The Mn_Zn defect in spinel ZnIn2O4 (defect formation energy minimized over growth conditions) was studied in r2SCAN with HSE06 band edges (remark: further charges may be stable; Its formation energy is below zero at every Fermi level, so either the crystal takes up this defect in bulk, or a competing phase that would limit it isn't listed), where its formation energy with Fermi level in mid gap equals -0.24 eV.
Ba2VSe4 [P21/m, no. 11] was studied in DFT-r2SCAN, where its Curie temperature equals 14 K, its mean field temperature equals 21 K, its Curie Weiss temperature equals 21 K, its magnon bandwidth equals 24 meV, its spin wave stiffness equals 57 meV Å² and its exchange stiffness equals 0.11 pJ/m.